Relaxed structures from a DFT study of atomic H adsorbed on Rh(211) precovered with 1.7 (EtCp) per nm²

They can include metastable forms and reference structures, such as a clean host or a free molecule. Learned potentials proposed many of the starting structures, and made any amorphous part.

A slab (C21H28Rh120), relaxed in rev-vdW-DF2 with the first 60 atoms held:
169
Lattice="13.4753 0 0 -2.6951 13.2031 0 0 0 25" pbc="T T F"
Rh 6.738 0 6
Rh -0.27 1.32 6
Rh 6.199 2.641 6
Rh -0.808 3.961 6
Rh 5.66 5.281 6
Rh -1.347 6.601 6
Rh 5.121 7.922 6
Rh -1.887 9.242 6
Rh 4.582 10.562 6
Rh -2.426 11.883 6
Rh 2.156 0.44 6.778
Rh 8.624 1.76 6.778
Rh 1.617 3.081 6.778
Rh 8.085 4.401 6.778
Rh 1.078 5.721 6.778
Rh 7.546 7.042 6.778
Rh 0.539 8.362 6.778
Rh 7.007 9.682 6.778
Rh 0 11.002 6.778
Rh 6.468 12.323 6.778
Rh 11.05 0.88 7.556
Rh 4.043 2.2 7.556
Rh 10.511 3.521 7.556
Rh 3.504 4.841 7.556
Rh 9.972 6.161 7.556
Rh 2.965 7.482 7.556
Rh 9.433 8.802 7.556
Rh 2.426 10.122 7.556
Rh 8.894 11.443 7.556
Rh 1.887 12.763 7.556
Rh 0 0 8.334
Rh 6.468 1.32 8.334
Rh -0.539 2.641 8.334
Rh 5.929 3.961 8.334
Rh -1.078 5.281 8.334
Rh 5.39 6.601 8.334
Rh -1.617 7.922 8.334
Rh 4.851 9.242 8.334
Rh -2.156 10.562 8.334
Rh 4.312 11.883 8.334
Rh 8.894 0.44 9.112
Rh 1.887 1.76 9.112
Rh 8.355 3.081 9.112
Rh 1.347 4.401 9.112
Rh 7.816 5.721 9.112
Rh 0.808 7.042 9.112
Rh 7.277 8.362 9.112
Rh 0.27 9.682 9.112
Rh 6.738 11.002 9.112
Rh -0.269 12.323 9.112
Rh 4.312 0.88 9.89
Rh 10.78 2.2 9.89
Rh 3.773 3.521 9.89
Rh 10.241 4.841 9.89
Rh 3.234 6.161 9.89
Rh 9.702 7.482 9.89
Rh 2.695 8.802 9.89
Rh 9.163 10.122 9.89
Rh 2.156 11.443 9.89
Rh 8.624 12.763 9.89
Rh 6.718 0 10.661
Rh 13.188 1.324 10.662
Rh 6.183 2.641 10.659
Rh 12.656 3.96 10.661
Rh 5.65 5.276 10.66
Rh 12.114 6.598 10.668
Rh 5.102 7.918 10.659
Rh 11.575 9.239 10.658
Rh 4.564 10.558 10.659
Rh 11.033 11.877 10.654
Rh 2.126 0.436 11.398
Rh 8.596 1.768 11.416
Rh 1.601 3.1 11.42
Rh 8.072 4.388 11.417
Rh 1.066 5.712 11.425
Rh 7.525 7.03 11.405
Rh 0.519 8.359 11.423
Rh 6.988 9.674 11.391
Rh -0.022 10.984 11.414
Rh 6.445 12.328 11.39
Rh 11.044 0.904 12.197
Rh 4.039 2.214 12.197
Rh 10.513 3.521 12.192
Rh 3.506 4.845 12.185
Rh 9.98 6.145 12.205
Rh 2.964 7.489 12.213
Rh 9.435 8.788 12.194
Rh 2.425 10.118 12.185
Rh 8.887 11.449 12.172
Rh 1.889 12.756 12.191
Rh 13.454 0.001 13.028
Rh 6.465 1.324 13.032
Rh 12.93 2.648 13.024
Rh 5.925 3.969 13.036
Rh 12.393 5.273 13.027
Rh 5.389 6.612 13.024
Rh 11.856 7.921 13.028
Rh 4.852 9.248 13.038
Rh 11.305 10.563 13.032
Rh 4.311 11.876 13.029
Rh 8.874 0.405 13.676
Rh 1.858 1.726 13.667
Rh 7.785 5.737 13.677
Rh 0.783 7.036 13.669
Rh 7.235 8.369 13.729
Rh 6.709 11.001 13.685
Rh -0.311 12.341 13.672
Rh 8.298 3.072 13.819
Rh 0.196 9.689 13.833
Rh 1.3 4.381 13.886
Rh 4.265 0.873 14.4
Rh 3.244 6.148 14.438
Rh 9.658 7.478 14.445
Rh 9.099 10.157 14.441
Rh 2.08 11.449 14.447
Rh 8.572 12.722 14.405
Rh 10.71 2.159 14.48
Rh 3.729 3.475 14.482
Rh 10.173 4.831 14.479
Rh 2.618 8.801 14.467
H 8.487 8.627 15.219
C 8.402 3.111 15.968
C 1.256 3.648 15.97
C 1.239 5.08 16.012
C 0.345 9.813 15.992
H 0.379 3.008 16.078
H 6.007 5.518 16.072
H 0.34 5.684 16.136
H 7.358 2.915 16.241
H 5.49 0.555 16.319
C 9.453 2.11 16.257
C 2.625 3.209 16.311
C 9.021 4.425 16.267
H 11.277 6.966 16.26
C 1.393 8.807 16.263
H -0.695 9.629 16.286
C 0.982 11.123 16.272
C 2.591 5.564 16.351
H 9.223 1.079 16.534
H 8.428 5.295 16.549
C 2.629 9.481 16.546
C 10.671 2.795 16.578
C 10.404 4.242 16.615
C 3.434 4.376 16.552
H 1.145 7.793 16.572
C 2.378 10.931 16.571
H 0.398 12 16.557
H 2.827 2.227 16.747
H 4.311 11.798 16.815
H 2.732 6.449 16.98
H 3.5 9.037 17.034
H 11.524 2.349 17.093
C 5.626 5.564 17.107
H 5.118 6.534 17.22
C 5.57 0.126 17.346
H 5.217 3.437 17.264
H 12.307 4.902 17.308
C 11.025 6.651 17.294
C 3.315 11.871 17.287
C 4.684 4.395 17.39
C 11.246 5.152 17.471
H 9.98 6.937 17.492
H 4.594 0.243 17.843
H 6.479 5.552 17.802
H 6.305 0.738 17.891
H 11.662 7.229 17.982
H 3.443 11.492 18.321
H 4.369 4.433 18.453
H 11.043 4.88 18.526

A slab (C21H28Rh120), relaxed in rev-vdW-DF2 with the first 60 atoms held:
169
Lattice="13.4753 0 0 -2.6951 13.2031 0 0 0 25" pbc="T T F"
Rh 6.738 0 6
Rh -0.27 1.32 6
Rh 6.199 2.641 6
Rh -0.808 3.961 6
Rh 5.66 5.281 6
Rh -1.347 6.601 6
Rh 5.121 7.922 6
Rh -1.887 9.242 6
Rh 4.582 10.562 6
Rh -2.426 11.883 6
Rh 2.156 0.44 6.778
Rh 8.624 1.76 6.778
Rh 1.617 3.081 6.778
Rh 8.085 4.401 6.778
Rh 1.078 5.721 6.778
Rh 7.546 7.042 6.778
Rh 0.539 8.362 6.778
Rh 7.007 9.682 6.778
Rh 0 11.002 6.778
Rh 6.468 12.323 6.778
Rh 11.05 0.88 7.556
Rh 4.043 2.2 7.556
Rh 10.511 3.521 7.556
Rh 3.504 4.841 7.556
Rh 9.972 6.161 7.556
Rh 2.965 7.482 7.556
Rh 9.433 8.802 7.556
Rh 2.426 10.122 7.556
Rh 8.894 11.443 7.556
Rh 1.887 12.763 7.556
Rh 0 0 8.334
Rh 6.468 1.32 8.334
Rh -0.539 2.641 8.334
Rh 5.929 3.961 8.334
Rh -1.078 5.281 8.334
Rh 5.39 6.601 8.334
Rh -1.617 7.922 8.334
Rh 4.851 9.242 8.334
Rh -2.156 10.562 8.334
Rh 4.312 11.883 8.334
Rh 8.894 0.44 9.112
Rh 1.887 1.76 9.112
Rh 8.355 3.081 9.112
Rh 1.347 4.401 9.112
Rh 7.816 5.721 9.112
Rh 0.808 7.042 9.112
Rh 7.277 8.362 9.112
Rh 0.27 9.682 9.112
Rh 6.738 11.002 9.112
Rh -0.269 12.323 9.112
Rh 4.312 0.88 9.89
Rh 10.78 2.2 9.89
Rh 3.773 3.521 9.89
Rh 10.241 4.841 9.89
Rh 3.234 6.161 9.89
Rh 9.702 7.482 9.89
Rh 2.695 8.802 9.89
Rh 9.163 10.122 9.89
Rh 2.156 11.443 9.89
Rh 8.624 12.763 9.89
Rh 6.722 -0.001 10.66
Rh 13.196 1.32 10.661
Rh 6.189 2.634 10.659
Rh 12.652 3.957 10.668
Rh 5.64 5.277 10.66
Rh 12.111 6.598 10.657
Rh 5.101 7.917 10.658
Rh 11.57 9.238 10.657
Rh 4.56 10.563 10.661
Rh 11.031 11.886 10.66
Rh 2.14 0.46 11.419
Rh 8.609 1.745 11.416
Rh 1.604 3.071 11.424
Rh 8.063 4.386 11.397
Rh 1.053 5.718 11.423
Rh 7.525 7.035 11.389
Rh 0.511 8.341 11.422
Rh 6.983 9.688 11.39
Rh -0.03 10.998 11.397
Rh 6.439 12.329 11.417
Rh 11.05 0.88 12.191
Rh 4.045 2.205 12.185
Rh 10.519 3.499 12.201
Rh 3.502 4.848 12.211
Rh 9.971 6.147 12.184
Rh 2.963 7.476 12.185
Rh 9.425 8.811 12.18
Rh 2.427 10.114 12.191
Rh 8.887 11.467 12.197
Rh 1.881 12.777 12.195
Rh 13.469 0.008 13.022
Rh 6.466 1.329 13.037
Rh 12.931 2.632 13.028
Rh 5.92 3.963 13.021
Rh 12.396 5.276 13.032
Rh 5.392 6.606 13.037
Rh 4.845 9.237 13.025
Rh 11.3 10.574 13.027
Rh 4.313 11.888 13.033
Rh -1.616 7.925 13.072
Rh 8.327 3.114 13.682
Rh 1.323 4.394 13.67
Rh 7.788 5.722 13.695
Rh 7.248 8.355 13.693
Rh 0.24 9.711 13.675
Rh 6.721 10.961 13.678
Rh -0.296 12.293 13.668
Rh 8.837 0.433 13.817
Rh 0.755 7.042 13.836
Rh 1.838 1.741 13.886
Rh 3.779 3.506 14.439
Rh 10.181 4.86 14.417
Rh 9.614 7.468 14.417
Rh 2.627 8.809 14.449
Rh 9.102 10.086 14.41
Rh 2.116 11.44 14.4
Rh 4.269 0.837 14.482
Rh 10.708 2.194 14.48
Rh 3.169 6.157 14.468
Rh 8.554 12.725 14.48
H 11.318 7.868 14.728
C 8.938 0.472 15.966
C 1.791 1.004 15.968
C 1.776 2.437 16.012
C 0.9 7.165 15.996
H 0.913 0.366 16.075
H 6.538 2.88 16.082
H 0.877 3.042 16.137
H 7.894 0.272 16.236
C 3.159 0.563 16.31
C 9.551 1.788 16.265
H 11.833 4.337 16.253
C 1.951 6.163 16.267
H -0.139 6.978 16.292
C 1.532 8.478 16.275
H 3.341 11.119 16.321
C 7.297 12.678 16.256
C 3.128 2.919 16.351
H 8.954 2.655 16.548
C 3.185 6.841 16.547
H 7.071 11.647 16.535
C 11.207 0.165 16.577
C 10.935 1.612 16.613
C 3.97 1.729 16.553
H 1.706 5.15 16.579
C 2.929 8.291 16.572
H 0.946 9.353 16.56
H 0.665 12.784 16.743
H 4.86 9.162 16.817
H 3.271 3.802 16.983
H 4.059 6.401 17.031
C 6.158 2.92 17.117
H 9.367 12.926 17.092
H 5.647 3.888 17.236
H 5.753 0.79 17.265
H 12.832 2.276 17.319
C 11.552 4.026 17.28
C 3.864 9.232 17.289
C 3.42 10.69 17.348
C 5.218 1.747 17.393
H 10.502 4.312 17.449
C 11.77 2.527 17.47
H 7.01 2.905 17.813
H 2.444 10.804 17.844
H 4.153 11.303 17.895
H 12.168 4.607 17.985
H 3.993 8.853 18.322
H 4.9 1.78 18.456
H 11.555 2.264 18.526

A slab (C21H28Rh120), relaxed in rev-vdW-DF2 with the first 60 atoms held:
169
Lattice="13.4753 0 0 -2.6951 13.2031 0 0 0 25" pbc="T T F"
Rh 6.738 0 6
Rh -0.27 1.32 6
Rh 6.199 2.641 6
Rh -0.808 3.961 6
Rh 5.66 5.281 6
Rh -1.347 6.601 6
Rh 5.121 7.922 6
Rh -1.887 9.242 6
Rh 4.582 10.562 6
Rh -2.426 11.883 6
Rh 2.156 0.44 6.778
Rh 8.624 1.76 6.778
Rh 1.617 3.081 6.778
Rh 8.085 4.401 6.778
Rh 1.078 5.721 6.778
Rh 7.546 7.042 6.778
Rh 0.539 8.362 6.778
Rh 7.007 9.682 6.778
Rh 0 11.002 6.778
Rh 6.468 12.323 6.778
Rh 11.05 0.88 7.556
Rh 4.043 2.2 7.556
Rh 10.511 3.521 7.556
Rh 3.504 4.841 7.556
Rh 9.972 6.161 7.556
Rh 2.965 7.482 7.556
Rh 9.433 8.802 7.556
Rh 2.426 10.122 7.556
Rh 8.894 11.443 7.556
Rh 1.887 12.763 7.556
Rh 0 0 8.334
Rh 6.468 1.32 8.334
Rh -0.539 2.641 8.334
Rh 5.929 3.961 8.334
Rh -1.078 5.281 8.334
Rh 5.39 6.601 8.334
Rh -1.617 7.922 8.334
Rh 4.851 9.242 8.334
Rh -2.156 10.562 8.334
Rh 4.312 11.883 8.334
Rh 8.894 0.44 9.112
Rh 1.887 1.76 9.112
Rh 8.355 3.081 9.112
Rh 1.347 4.401 9.112
Rh 7.816 5.721 9.112
Rh 0.808 7.042 9.112
Rh 7.277 8.362 9.112
Rh 0.27 9.682 9.112
Rh 6.738 11.002 9.112
Rh -0.269 12.323 9.112
Rh 4.312 0.88 9.89
Rh 10.78 2.2 9.89
Rh 3.773 3.521 9.89
Rh 10.241 4.841 9.89
Rh 3.234 6.161 9.89
Rh 9.702 7.482 9.89
Rh 2.695 8.802 9.89
Rh 9.163 10.122 9.89
Rh 2.156 11.443 9.89
Rh 8.624 12.763 9.89
Rh 13.186 1.317 10.66
Rh 6.184 2.637 10.653
Rh 12.648 3.957 10.659
Rh 5.642 5.277 10.654
Rh 12.108 6.603 10.661
Rh 5.101 7.926 10.66
Rh 11.573 9.241 10.66
Rh 4.57 10.561 10.662
Rh 11.04 11.876 10.659
Rh 4.027 13.199 10.669
Rh 2.133 0.424 11.396
Rh 8.601 1.757 11.424
Rh 1.595 3.077 11.385
Rh 8.061 4.382 11.414
Rh 1.055 5.73 11.394
Rh 7.516 7.038 11.398
Rh 0.513 8.37 11.42
Rh 6.992 9.703 11.418
Rh -0.014 10.986 11.418
Rh 6.455 12.314 11.426
Rh 11.048 0.888 12.213
Rh 4.04 2.186 12.181
Rh 10.51 3.517 12.185
Rh 3.499 4.85 12.171
Rh 9.975 6.154 12.19
Rh 2.958 7.509 12.208
Rh 9.43 8.816 12.197
Rh 2.428 10.119 12.202
Rh 8.897 11.448 12.185
Rh 1.893 12.747 12.203
Rh 13.472 0.009 13.027
Rh 6.463 1.324 13.03
Rh 12.931 2.643 13.037
Rh 5.913 3.959 13.035
Rh -1.074 5.276 13.032
Rh 5.376 6.602 13.018
Rh -1.615 7.925 13.035
Rh 4.853 9.254 13.013
Rh 11.31 10.574 13.034
Rh 4.303 11.873 13.028
Rh 8.864 0.434 13.669
Rh 1.862 1.772 13.69
Rh 1.321 4.389 13.688
Rh 7.777 5.739 13.671
Rh 0.795 7.008 13.687
Rh 7.251 8.328 13.666
Rh -0.3 12.358 13.68
Rh 8.282 3.089 13.831
Rh 0.214 9.669 13.811
Rh 6.688 10.984 13.886
Rh 4.26 0.921 14.42
Rh 3.704 3.514 14.408
Rh 10.168 4.848 14.446
Rh 3.196 6.1 14.426
Rh 9.658 7.475 14.399
Rh 8.625 12.75 14.442
Rh 10.7 2.199 14.468
Rh 2.653 8.783 14.542
Rh 9.117 10.078 14.483
Rh 2.072 11.448 14.472
H 3.699 7.567 15.245
C 8.427 3.217 15.99
C 0.262 9.756 15.955
C 6.639 10.23 15.966
C 6.603 11.661 16.007
H 5.769 9.579 16.068
H -2.162 12.247 16.108
H 5.694 12.252 16.132
H 5.613 0.547 16.244
H -0.781 9.532 16.21
C 0.829 11.098 16.223
C 9.47 2.207 16.261
H 7.386 3.038 16.283
C 9.068 4.525 16.271
H 10.879 7.153 16.328
C 1.338 8.802 16.291
C 8.012 9.808 16.31
C 7.948 12.164 16.347
C 10.708 2.876 16.547
H 0.201 11.958 16.456
H 9.217 1.194 16.567
C 10.463 4.327 16.572
H 8.488 5.404 16.556
H 1.141 7.772 16.592
C 2.521 9.54 16.624
C 2.208 10.975 16.616
C 8.806 10.986 16.552
H 8.225 8.831 16.75
H 12.398 5.193 16.812
H 11.576 2.429 17.036
H 8.077 13.049 16.979
H 3.371 9.139 17.178
H 10.619 10.088 17.24
C 10.952 12.233 17.15
C 5.356 0.219 17.278
C 11.403 5.263 17.288
H 4.064 11.769 17.304
H 10.415 13.179 17.319
C 10.964 6.722 17.353
C 10.053 11.022 17.394
H 4.291 0.431 17.455
C 2.988 11.944 17.467
H -1.658 12.217 17.83
H 9.991 6.837 17.855
H 11.701 7.332 17.896
H 5.939 0.848 17.967
H 11.535 4.881 18.32
H 9.735 11.015 18.456
H 2.804 11.67 18.526

A slab (C21H28Rh120), relaxed in rev-vdW-DF2 with the first 60 atoms held:
169
Lattice="13.4753 0 0 -2.6951 13.2031 0 0 0 25" pbc="T T F"
Rh 6.738 0 6
Rh -0.27 1.32 6
Rh 6.199 2.641 6
Rh -0.808 3.961 6
Rh 5.66 5.281 6
Rh -1.347 6.601 6
Rh 5.121 7.922 6
Rh -1.887 9.242 6
Rh 4.582 10.562 6
Rh -2.426 11.883 6
Rh 2.156 0.44 6.778
Rh 8.624 1.76 6.778
Rh 1.617 3.081 6.778
Rh 8.085 4.401 6.778
Rh 1.078 5.721 6.778
Rh 7.546 7.042 6.778
Rh 0.539 8.362 6.778
Rh 7.007 9.682 6.778
Rh 0 11.002 6.778
Rh 6.468 12.323 6.778
Rh 11.05 0.88 7.556
Rh 4.043 2.2 7.556
Rh 10.511 3.521 7.556
Rh 3.504 4.841 7.556
Rh 9.972 6.161 7.556
Rh 2.965 7.482 7.556
Rh 9.433 8.802 7.556
Rh 2.426 10.122 7.556
Rh 8.894 11.443 7.556
Rh 1.887 12.763 7.556
Rh 0 0 8.334
Rh 6.468 1.32 8.334
Rh -0.539 2.641 8.334
Rh 5.929 3.961 8.334
Rh -1.078 5.281 8.334
Rh 5.39 6.601 8.334
Rh -1.617 7.922 8.334
Rh 4.851 9.242 8.334
Rh -2.156 10.562 8.334
Rh 4.312 11.883 8.334
Rh 8.894 0.44 9.112
Rh 1.887 1.76 9.112
Rh 8.355 3.081 9.112
Rh 1.347 4.401 9.112
Rh 7.816 5.721 9.112
Rh 0.808 7.042 9.112
Rh 7.277 8.362 9.112
Rh 0.27 9.682 9.112
Rh 6.738 11.002 9.112
Rh -0.269 12.323 9.112
Rh 4.312 0.88 9.89
Rh 10.78 2.2 9.89
Rh 3.773 3.521 9.89
Rh 10.241 4.841 9.89
Rh 3.234 6.161 9.89
Rh 9.702 7.482 9.89
Rh 2.695 8.802 9.89
Rh 9.163 10.122 9.89
Rh 2.156 11.443 9.89
Rh 8.624 12.763 9.89
Rh 13.189 1.314 10.657
Rh 6.18 2.64 10.662
Rh 12.649 3.964 10.662
Rh 5.644 5.28 10.66
Rh 12.118 6.601 10.661
Rh 5.112 7.917 10.66
Rh 11.574 9.238 10.669
Rh 4.563 10.559 10.661
Rh 11.036 11.88 10.656
Rh 4.025 13.199 10.659
Rh 2.139 0.423 11.409
Rh 8.602 1.763 11.398
Rh 1.587 3.077 11.398
Rh 8.057 4.408 11.416
Rh 1.062 5.74 11.419
Rh 7.532 7.027 11.416
Rh 0.526 8.352 11.424
Rh 6.985 9.671 11.404
Rh -0.022 10.999 11.424
Rh 6.447 12.317 11.395
Rh 11.041 0.888 12.181
Rh 4.044 2.193 12.191
Rh 10.506 3.544 12.198
Rh 3.5 4.855 12.198
Rh 9.973 6.162 12.19
Rh 2.967 7.485 12.185
Rh 9.441 8.782 12.202
Rh 2.422 10.129 12.212
Rh 8.892 11.428 12.186
Rh 1.885 12.758 12.185
Rh 13.465 -0.001 13.039
Rh 6.465 1.314 13.025
Rh 12.915 2.643 13.031
Rh 5.927 3.965 13.032
Rh 12.391 5.289 13.024
Rh 5.387 6.61 13.036
Rh 11.854 7.912 13.029
Rh 4.846 9.248 13.022
Rh 11.314 10.565 13.035
Rh 4.301 11.885 13.034
Rh 8.852 0.447 13.72
Rh 1.843 1.777 13.671
Rh 8.339 3.047 13.678
Rh 1.32 4.367 13.667
Rh 7.253 8.389 13.683
Rh 0.241 9.675 13.668
Rh 6.705 10.986 13.72
Rh 7.758 5.713 13.817
Rh -0.344 12.331 13.832
Rh 0.76 7.022 13.886
Rh 4.237 0.886 14.446
Rh 10.734 2.172 14.41
Rh 3.726 3.512 14.399
Rh 2.7 8.789 14.439
Rh 9.122 10.138 14.417
Rh 8.601 12.764 14.422
Rh 10.173 4.805 14.481
Rh 3.19 6.117 14.482
Rh 9.631 7.473 14.48
Rh 2.075 11.44 14.467
H 6.821 12.396 14.92
C 7.858 5.749 15.966
C 0.716 6.285 15.97
C 0.694 7.717 16.012
C -0.193 12.458 15.993
H -0.159 5.642 16.076
H 5.455 8.182 16.077
H -0.207 8.318 16.135
H 6.816 5.546 16.238
C 3.144 0.563 16.274
H 4.971 3.188 16.31
C 8.917 4.755 16.257
C 2.087 5.851 16.312
C 8.468 7.067 16.263
H 10.704 9.63 16.264
C 0.85 11.448 16.263
H -1.234 12.279 16.287
C 2.044 8.206 16.351
H 8.694 3.724 16.536
H 7.867 7.932 16.543
C 2.089 12.117 16.546
C 4.54 0.365 16.57
H 2.564 1.442 16.56
C 10.129 5.45 16.578
C 9.852 6.895 16.615
C 2.892 7.021 16.553
H 0.598 10.435 16.572
H 2.292 4.87 16.748
H 6.479 1.221 16.804
H 2.182 9.091 16.981
H 2.959 11.669 17.033
H 10.986 5.01 17.094
C 5.076 8.22 17.113
H 4.562 9.187 17.231
C 5.485 1.3 17.281
C 5.054 2.762 17.338
H 4.679 6.09 17.263
H 11.745 7.577 17.314
C 10.442 9.311 17.294
C 4.141 7.045 17.392
C 10.68 7.814 17.473
H 9.391 9.584 17.479
H 4.082 2.886 17.84
H 5.93 8.21 17.807
H 5.795 3.371 17.878
H 11.062 9.897 17.991
H 5.615 0.923 18.314
H 3.825 7.078 18.454
H 10.476 7.543 18.529

A slab (C21H27Rh120), relaxed in rev-vdW-DF2 with the first 60 atoms held:
168
Lattice="13.4753 0 0 -2.6951 13.2031 0 0 0 25" pbc="T T F"
Rh 6.738 0 6
Rh -0.27 1.32 6
Rh 6.199 2.641 6
Rh -0.808 3.961 6
Rh 5.66 5.281 6
Rh -1.347 6.601 6
Rh 5.121 7.922 6
Rh -1.887 9.242 6
Rh 4.582 10.562 6
Rh -2.426 11.883 6
Rh 2.156 0.44 6.778
Rh 8.624 1.76 6.778
Rh 1.617 3.081 6.778
Rh 8.085 4.401 6.778
Rh 1.078 5.721 6.778
Rh 7.546 7.042 6.778
Rh 0.539 8.362 6.778
Rh 7.007 9.682 6.778
Rh 0 11.002 6.778
Rh 6.468 12.323 6.778
Rh 11.05 0.88 7.556
Rh 4.043 2.2 7.556
Rh 10.511 3.521 7.556
Rh 3.504 4.841 7.556
Rh 9.972 6.161 7.556
Rh 2.965 7.482 7.556
Rh 9.433 8.802 7.556
Rh 2.426 10.122 7.556
Rh 8.894 11.443 7.556
Rh 1.887 12.763 7.556
Rh 0 0 8.334
Rh 6.468 1.32 8.334
Rh -0.539 2.641 8.334
Rh 5.929 3.961 8.334
Rh -1.078 5.281 8.334
Rh 5.39 6.601 8.334
Rh -1.617 7.922 8.334
Rh 4.851 9.242 8.334
Rh -2.156 10.562 8.334
Rh 4.312 11.883 8.334
Rh 8.894 0.44 9.112
Rh 1.887 1.76 9.112
Rh 8.355 3.081 9.112
Rh 1.347 4.401 9.112
Rh 7.816 5.721 9.112
Rh 0.808 7.042 9.112
Rh 7.277 8.362 9.112
Rh 0.27 9.682 9.112
Rh 6.738 11.002 9.112
Rh -0.269 12.323 9.112
Rh 4.312 0.88 9.89
Rh 10.78 2.2 9.89
Rh 3.773 3.521 9.89
Rh 10.241 4.841 9.89
Rh 3.234 6.161 9.89
Rh 9.702 7.482 9.89
Rh 2.695 8.802 9.89
Rh 9.163 10.122 9.89
Rh 2.156 11.443 9.89
Rh 8.624 12.763 9.89
Rh 13.186 1.316 10.66
Rh 6.185 2.637 10.654
Rh 12.648 3.957 10.659
Rh 5.643 5.276 10.655
Rh 12.107 6.602 10.661
Rh 5.103 7.925 10.663
Rh 11.572 9.241 10.66
Rh 4.571 10.562 10.662
Rh 11.04 11.876 10.66
Rh 4.028 13.199 10.67
Rh 2.134 0.424 11.397
Rh 8.601 1.757 11.424
Rh 1.596 3.075 11.385
Rh 8.062 4.382 11.415
Rh 1.053 5.728 11.391
Rh 7.516 7.038 11.398
Rh 0.51 8.369 11.417
Rh 6.991 9.702 11.42
Rh -0.015 10.987 11.416
Rh 6.455 12.314 11.425
Rh 11.048 0.888 12.213
Rh 4.043 2.186 12.18
Rh 10.51 3.516 12.185
Rh 3.497 4.85 12.176
Rh 9.974 6.153 12.191
Rh 2.959 7.505 12.2
Rh 9.429 8.816 12.198
Rh 2.427 10.122 12.192
Rh 8.896 11.447 12.185
Rh 1.895 12.742 12.205
Rh -0.002 0.009 13.025
Rh 6.462 1.322 13.034
Rh -0.538 2.646 13.04
Rh 5.914 3.959 13.035
Rh -1.077 5.273 13.03
Rh 5.369 6.604 13.03
Rh -1.619 7.925 13.033
Rh 4.845 9.25 13.024
Rh -2.159 10.573 13.037
Rh 4.307 11.873 13.029
Rh 8.866 0.434 13.67
Rh 1.866 1.771 13.693
Rh 1.328 4.388 13.691
Rh 7.773 5.739 13.672
Rh 0.791 7.003 13.679
Rh 7.248 8.328 13.667
Rh -0.296 12.354 13.684
Rh 8.282 3.088 13.832
Rh 0.213 9.675 13.817
Rh 6.689 10.983 13.887
Rh 4.256 0.91 14.418
Rh 3.71 3.513 14.412
Rh 10.167 4.848 14.446
Rh 3.181 6.115 14.41
Rh 9.655 7.474 14.399
Rh 8.632 12.749 14.438
Rh 10.703 2.199 14.467
Rh 2.626 8.762 14.482
Rh 9.118 10.077 14.482
Rh 2.084 11.437 14.482
C 8.432 3.215 15.992
C 0.312 9.712 15.966
C 6.646 10.247 15.97
C 6.625 11.679 16.012
H 5.771 9.604 16.077
H -2.091 12.145 16.075
H 5.723 12.28 16.137
H -0.732 9.512 16.235
H 5.896 0.373 16.26
C 9.476 2.206 16.262
H 7.391 3.034 16.287
C 9.072 4.523 16.273
H 10.893 7.152 16.318
C 1.366 8.714 16.256
C 8.016 9.812 16.311
C 0.925 11.028 16.266
C 7.975 12.168 16.35
C 10.714 2.876 16.546
H 1.14 7.684 16.534
H 0.327 11.895 16.549
H 9.225 1.192 16.571
C 10.468 4.327 16.572
H 8.491 5.401 16.559
C 2.581 9.405 16.579
C 2.309 10.851 16.616
C 8.822 10.982 16.552
H 8.221 8.832 16.748
H 12.404 5.187 16.811
H 11.584 2.43 17.035
H 8.113 13.053 16.98
H 3.436 8.962 17.095
C -2.47 12.183 17.111
H 10.491 13.149 17.23
C 5.621 0.061 17.288
C 11.409 5.263 17.285
C 10.974 6.724 17.345
H 10.611 10.052 17.259
H 4.206 11.514 17.324
C 10.072 11.006 17.389
H 4.571 0.347 17.46
C 3.143 11.765 17.475
H 10.001 6.844 17.845
H -1.616 12.173 17.805
H 11.713 7.333 17.888
H 6.239 0.641 17.991
H 11.538 4.884 18.319
H 9.757 11.037 18.452
H 2.928 11.5 18.53
